CH3C(C)CH(ads) on Ru(10-15); r2SCAN+rVV10//rev-vdW-DF2 (remark: the same calculation in rev-vdW-DF2 missed its lab check); reaction energy of formation from gaseous CH4 and gaseous H2: 2.73 eV